r2SCAN with HSE06 band edges gives substitutional S on the O site (SO) in rutile germanium oxide (optimal growth conditions for doping, S at -0.6 eV and O at -2.73 eV on a chemical-potential scale where the pure elements are 0) (remark: not checked against measurements) a formation energy (charge +2, Fermi level at VBM) of 1.50 eV, a formation energy (charge +1, Fermi level at VBM) of 2.14 eV, a formation energy (charge 0, Fermi level at VBM) of 3.62 eV and a defect formation enthalpy with the Fermi energy at midgap of 3.62 eV.
PBEsol ΔSCF on HSE06 geometries predicts that a Ga atom (bonded to 1 H at 1.61 Å and 3 N at 1.95 to 1.97 Å; 0.6 Å into the GaN from the interface at the Ga face (0001) of GaN) in a stack of Si3N4 on the polar faces of GaN (remark: atoms' shifts narrowly missed their lab check; one small model of the interface) has a gallium 2p binding energy minus its average over the interior of the GaN of -0.06 eV, an initial-state ΔBE(Ga 2p) vs. mean line in the GaN interior of 0.03 eV and a Ga 2p binding-energy shift due to final-state effects (reference: average line inside the GaN) of -0.09 eV.
PBEsol on rescaled r2SCAN geometries gives cleavage along a (111) plane decorated with H interstitials in iridium (Ir) (space group Fm-3m) (3.91 H atoms/nm² (1 per 4 primitive surface cells), charge-neutral supercell, cleaved between atomic layers 2.22 Å apart) (remark: not checked against measurements) a change in rigid work of separation per H atom relative to the pure crystal of -1.32 eV, an ideal cleavage strength (rigid separation, estimated at the opening where the r2SCAN stress peaks) of 38.8 GPa and a relative change in maximum cleavage stress with respect to the pristine crystal, estimated at the separation where the r²SCAN traction peaks of -13.3 %.
DD-r2SCAN predicts that a Ru substitutional (RuC) in carbon (C) (space group Fd-3m) (most stable configuration of each charge state) has a lowest principal value of the force dipole tensor at defect charge q = -1, Fermi level at the top of the valence band (positive when it dilates the crystal) of 34.9 eV, a middle principal elastic dipole moment at charge -1, Fermi level at VBM (sign convention: positive expands the crystal) of 34.9 eV and a highest principal component of the elastic dipole tensor, P_max (charge state -1, Fermi level at the valence band maximum, positive for expansion of the host) of 43.3 eV.
LAK with a full core hole on r2SCAN geometries gives an O atom (neighbours Zn at 1.95 Å (which has 4 O), Zn at 1.97 Å (4 O), In at 2.03 Å (6 O)) in amorphous phase of In-Ga-Zn-O with 1:3:6 cation stoichiometry (pristine, quenched model 4, 1 eV broadening, energies calibrated against the measured ZnO peak) (remark: such values missed their lab check; a learned potential made the glass) an O K-edge absorption onset at a cross section of 0.25 Mb of 530.98 eV, an absorption-weighted mean photon energy ⟨E⟩ at the O K edge from 528 to 548 eV of 538.84 eV, an O K-edge XANES peak energy (peak 1 of 4) of 534.1 eV, an energy of the 2nd of 4 maxima in the oxygen K-edge X-ray absorption spectrum of 538.6 eV, an O K-edge absorption peak energy (3rd of 4 peaks) of 541.0 eV and an O K-edge XAS peak position (4th of 4 peaks) of 547.1 eV.
PBE0-D3(BJ) gives gaseous SiH3(vinyl) a coordination bond length Si-H, central atom to ligand of 1.487 Å, a coordination bond length Si-C, central atom to ligand of 1.859 Å, a q_IAO of the central Si of 0.64 e and a net Bader charge on the Si center of 2.73 e.
rev-vdW-DF2 predicts that CH3N(CH2)CH2 adsorbed on Al/Sc-terminated Al3Sc(111) has a shortest adsorbate-to-substrate C–Al bond distance of 2.16 Å, a shortest adsorbate-to-substrate C–Sc bond distance of 2.60 Å, a shortest adsorbate-to-substrate N–Sc bond distance of 2.17 Å and a C–N bond distance in the adsorbate of 1.47 Å.
PBEsol on r2SCAN geometries predicts that the (111) coherent twin boundary in silicon carbide (SiC) (space group F-43m) (rotation twin, 3% tensile strain normal to the plane, including the work done against that constant stress) has a change in electron potential energy across the fault in the direction of the cation face of 0.087 eV.
RPBE predicts that the Si adatom on TiSi2(021) (C49 phase, Si-terminated) (as-cleaved surface cell kept, top atoms shifted to the lowest minimum found) (remark: the same calculation in r2SCAN missed its lab check on pure metals' adatoms; uses lower magnetic states in which it wasn't relaxed) has a migration energy along [100] of 0.36 eV, a Q∥ (E_f + Em) for diffusion parallel to [100], stoichiometric crystal at 300 °C of 0.71 eV and a migration energy in the [100] direction referenced to the lowest metastable state on the path of 0.34 eV.
optB88-vdW//rev-vdW-DF2 predicts that CH2CHCCH adsorbed on Mo(110) (remark: the same calculation in rev-vdW-DF2 missed its lab check) has an E_ads (negative if bound) of -4.64 eV and a formation energy relative to CH4(g) and H2(g) of 2.16 eV.
PBE0-D3(BJ) gives the gas-phase reaction MoOBr3 → MoOBr2 + Br (remark: not checked against measurements) a ΔH_298K of reaction of 268.7 kJ/mol and an entropy change of the reaction at 298 K and 1 bar of 129 J/(mol K).
RPBE ΔSCF on r2SCAN+rVV10 geometries gives a C atom (bonded to 3 H and C; one of 2 alike) of intact adsorbed tricarbonyl(2,3-dimethylbutadiene)ruthenium on bare TiN(100) (coverage 0.86 per nm²) (remark: its lab check passed, but had no case like this; the hole is probably overscreened in this small cell; a charge-transfer final state, so the main line may lie higher) a C 1s core-level binding energy (CLBE, Fermi-level reference, aligned to one measured peak) of 285.87 eV.
r2SCAN on r2SCAN+rVV10 geometries gives intact adsorbed GaCl3 on bare (110) face of NiAl (1.08 nm⁻² coverage) (remark: at best metastable, as a reacted form is lower) a post-adsorption work function φ of 5.57 eV.
scalar-relativistic CCSD(T) gives the Si + In system (two neutral atoms in free space) (lowest-lying state found, central collision (b = 0), energy in the centre-of-mass frame) (remark: not checked against measurements) an apsis of the collision at 1000 eV of 0.544 Å and an apsis of the collision at 3000 eV of 0.3692 Å.
HISS predicts that Be on Hf's site in monoclinic HfO2 (space group P21/c) (net spin 1 μB at charge -1 and 0 μB at charge -2) (remark: it has rearranged away from the named sites; one charge is never the lowest (negative U); the host also self-traps holes; from an extrapolated curve; such barriers missed their lab check, and real ones can be far lower) has a classical barrier to hole trapping by the defect in charge state -2, from configuration-coordinate curves of 0.00 eV.
r2SCAN + transition-state theory with r2SCAN vibrations gives an adsorbed zirconium atom on the Si/Zr-terminated (001) facet of ZrSi2 in the C49 structure (ideal, unreconstructed surface) (remark: this method missed its lab check on pure metals' adatoms; its lowest form is Zr on Si's site plus Si adatom; a lower path may exist; uses lower magnetic states in which it wasn't relaxed; this ideal face wouldn't be stable in equilibrium) a log₁₀(D⊥ / cm² s⁻¹) of the defect at 300 °C, perpendicular to [100] of -30.2, a log10 of the surface-layer thickness–diffusivity product for mass transport (δD, cm^3 s^-1), 100 °C, across [100], at exact stoichiometry of -79.4, a log10 of the surface-layer thickness–diffusivity product for mass transport (δD, cm^3 s^-1), 300 °C, across [100], at exact stoichiometry of -54.5 and a log10 of the surface-layer thickness–diffusivity product for mass transport (δD, cm^3 s^-1), 400 °C, across [100], at exact stoichiometry of -47.6.
PW6B95-D3(BJ)//ωB97X-D3(BJ) gives the gas-phase oxidative addition WCp2 + CH3OH → WH(CH3O)Cp2 (remark: the same calculation in ωB97M-V missed its lab check on transition metals' reaction enthalpies; strong spin-orbit coupling is left out) a 298 K reaction enthalpy of -158.4 kJ/mol.
HSE predicts that nitrogen incorporated in place of oxygen in an amorphous oxide of In, Ga and Zn in the atomic ratio 2:1:1 (O site, first shell in the undefected cell: 2 Zn at 1.92, 2.02 Å + 2 In at 2.09, 2.15 Å) (remark: a learned potential made the glass; not checked against measurements, and a related check on crystals missed; one site in one model) has a (+1/-1) CTL above the VBM of 1.37 eV.
rev-vdW-DF2 predicts that the loss of one H atom from adsorbed CH3C(C)CC(CH2)CH2 to the Ru(10-15) surface, leaving CH3C(C)CC(CH)CH2* and H* has a r(C···H) of the scissile bond in the transition structure of 1.67 Å, a transition-state imaginary-mode wavenumber with immobile slab atoms, sign dropped of 858 1/cm, a net adsorbate charge at the transition state from Bader analysis of -1.29 e and a ΔE_ZPE‡ for the forward reaction of -0.13 eV.
r2SCAN on r2SCAN+rVV10 geometries gives oxygen substituting for nitrogen at the 180-degree domain wall on (21-30) in wurtzite GaN (IDB* wall with one kink per 2.5 unit cells, moving by kink propagation, q = +1, wall area per defect 87 Å²) (remark: not checked against measurements; uncorrected for its images' field, which can attract the wall) a defect–wall interaction energy, with attraction counted as positive of 0.195 eV and a magnitude of the defect energy difference between the two domains of 0.000 eV.
HSE predicts that V_O–2H complex near the interface of a-Al2O3 on a-InGaZnO4 (2.4 angstroms inside the InGaZnO4 (amorphous) from interface 1) (remark: one site in one model; shallow levels aren't counted; the passivant doesn't stay bonded at the defect; a nearby site is lower; a lower state of another sort isn't counted; includes a wider rearrangement of the stack) has a q(EF = E_VBM), a-InGaZnO4 of 4 e and a stable defect charge for the Fermi level at the bottom of the conduction band of amorphous InGaZnO4 of 2 e.
r2SCAN + T-matrix and Boltzmann transport predicts that an Ir substitutional (IrSi) in silicon (Si) (uncharged, spin moment 1 μB per defect, 1e20 defects per cm³) (remark: this method missed its lab check; leaves out scattering by the defect's spin or reorientation; rough, as its electronic state depends on the k-points) has a lattice thermal conductivity (LTC) at T = 200 K of 59.7 W/mK, a lattice thermal conductivity (LTC) at T = 400 K of 39.2 W/mK and a lattice thermal conductivity (LTC) at T = 600 K of 29.9 W/mK.
r2SCAN+rVV10//rev-vdW-DF2 predicts that the decomposition of adsorbed cyclo[CH(SiH2)CHCHCHCH] into the adsorbates cyclo[CH(SiH)CHCHCHCH] and H on ScSi(010) terminated by Sc and Si (unit cell with c < a < b) (remark: not checked against measurements; the program warned about an electronic state) has an energy of reaction with all species adsorbed separately of 0.02 eV.
ωB97X-D3(BJ) predicts that the gas-phase reaction MoOCl4 + SiH3OH → MoO(OSiH3)Cl3 + HCl (second reactant: a molecular model of a lone silanol, in its smallest model; surface modeled: silica) has a r(Mo–Cl) of the reacting bond in the first reactant of 2.27 Å, a MBO of the reacting Mo–Cl bond in reactant 1 of 1.09, a first reactant's Hirshfeld charge on molybdenum of 0.82 e, a H–O interatomic distance for the bond undergoing reaction in the second reactant of 0.96 Å and a Mayer bond order of the reacting H-O bond in the second reactant of 0.94.